DFT results

Crystal; Symmetry; Method; Result
Ti4NiBi2; I4/mcm, #140; r2SCAN meta-GGA; "3d orbital population per Ti atom (occupied states) 2.9; Ti 3d-band center vs. EF (occupied states) -1.59 eV; 3d orbital population per Ni atom (occupied states) 8.7; Ni 3d-band center vs. EF (occupied states) -2.86 eV; 6s orbital population per Bi atom (occupied states) 1.7; Bi 6s-band center vs. EF (occupied states) -11.39 eV"
CaMgAg2; P4/mmm, #123; r2SCAN meta-GGA; bulk modulus 52 GPa
CsBi(SeO4)2; R-3; r2SCAN shifted to the HSE06 gap; "direct-transition absorption onset at α = 1 × 10⁴ cm⁻¹ 4.90 eV; calculated blueshift of the absorption onset from the bandgap 0.07 eV; direct-transition absorption onset at α = 10 × 10⁴ cm⁻¹ 5.29 eV; direct-transition absorption coefficient α(589 nm) 0.00 per μm; photovoltaic efficiency limit of a 0.5 μm film from direct optical transitions 0.0 %"
LaAu4Al8Si; P4mm, #99; r2SCAN meta-GGA; heat of formation -0.6 eV/atom
WNi6Pt2; P-1; r2SCAN meta-GGA; "average Bader charge of W 1.04 e; average Bader charge of Ni 0.05 e; average Bader charge of Pt -0.66 e"
VCr2Fe; F-43m, #216; r2SCAN meta-GGA; "unscreened free-carrier plasma energy ħω_p 3.57 eV; lowest plasmon frequency 15.95 eV; solar-weighted absorptance of an optically thick sample 42 %; visible transmittance T_vis at a film thickness of 10 nm 16 %; absorptive part ε2 of the interband dielectric function averaged from 800 to 2500 nm 34"
Mg4PdAg2; R-3m, #166; r2SCAN meta-GGA; "unscreened free-carrier plasma energy ħω_p 6.11 eV; lowest of the three principal unscreened plasma energies 5.29 eV; lowest plasmon frequency 8.92 eV; plasmonic figure of merit −ε′/ε″ at 633 nm 2.1; solar-weighted absorptance of an optically thick sample 23 %; visible transmittance T_vis at a film thickness of 10 nm 41 %"
Sc3Ni20P6; Fm-3m, #225; r2SCAN meta-GGA; density of states at the Fermi level 0.41 per eV per atom
MoCrAl; I4mm, #107; r2SCAN meta-GGA; absorptive part ε2 of the interband dielectric function averaged from 800 to 2500 nm 27
Mg16ZnAl12; I-43m, #217; r2SCAN meta-GGA; "reflectance at 450 nm 85 %; reflectance at 550 nm 86 %; reflectance at 633 nm 84 %; reflectance at 650 nm 84 %"
Ca2Au7Al12; P-3, #147; r2SCAN meta-GGA; "average atomic basin volume of calcium from Bader analysis 13.9 Å3; average atomic basin volume of gold from Bader analysis 36.0 Å3; average atomic basin volume of aluminum from Bader analysis 8.9 Å3"
Mg2HfPd8; C2/m; r2SCAN meta-GGA; "ħω_p 3.46 eV; RMS Fermi velocity 3.80 ×10⁵ m/s; product of resistivity and mean free path 18.6 ×10⁻¹⁶ Ω m²; lowest plasma frequency ωp 2.90 eV; maximum plasma energy ħω_p 3.91 eV; ρλ product along the best axis 16.9 ×10⁻¹⁶ Ω m²"
MoRh2Ir; Amm2, #38; r2SCAN meta-GGA; "Mo 4d partial density of states at the Fermi level per eV per Mo atom 0.69; Rh 4d partial density of states at the Fermi level per eV per Rh atom 0.76; Ir 5d partial density of states at the Fermi level per eV per Ir atom 0.58"
CsUOsO6; Imma, #74; r2SCAN meta-GGA; asymptotic Curie temperature -510 K
Th2Hg; I4/mcm, #140; r2SCAN meta-GGA; density of states at the Fermi level 1.05 per eV per atom
LaMgAg2; Fm-3m; r2SCAN meta-GGA; density of states at the Fermi level 1.10 per eV per atom
YAu2Ga2; P4/nmm, #129; r2SCAN meta-GGA; "dip position in the reflection spectrum 420 nm; R_min at the reflectivity dip 44 %"
Zr6NiP2; P-62m, #189; r2SCAN meta-GGA; "elastic constant C11 231 GPa; elastic constant C12 93.0 GPa; elastic constant C13 87.1 GPa; elastic constant C33 217 GPa; elastic constant C44 84.5 GPa"
Y2SnGe2; P4/mbm, #127; r2SCAN meta-GGA; "interband part of Im ε(ω) at a photon energy of 3 eV 18; interband part of Im ε(ω) at a photon energy of 5 eV 9.2"
Ag4FeF8; C2/m, #12; r2SCAN+U; bulk modulus 35 GPa
C5H5ON3; P-1; r2SCAN+rVV10; "2p orbital population per N atom (occupied states) 3.6; occupied N 2p band center relative to the valence band maximum -4.38 eV"
CaRh2GaP; I4mm, #107; r2SCAN meta-GGA; "real part of the dielectric constant at a wavelength of 633 nm 0.92; imaginary permittivity ε″ at 633 nm 20"
Ti5Fe4Ru; P4/mmm, #123; r2SCAN meta-GGA; bulk modulus 210 GPa
ZrPdZnAl; F-43m; r2SCAN meta-GGA; density of states at the Fermi level 0.32 per eV per atom